DFT results

The point defect Y_{Al} in sapphire (alumina) (charge +1, spin 1/2, about C1 symmetry, nucleus: Al with 6 O at 1.84 to 1.98 Å, 1.88 Å from the atom with the most spin) was studied in DD-PBE0 on HSE06 geometries, where its ²⁷Al C_Q equals -1.81 MHz and its net unpaired spin inside the atomic Voronoi polyhedron equals -0.007 electrons.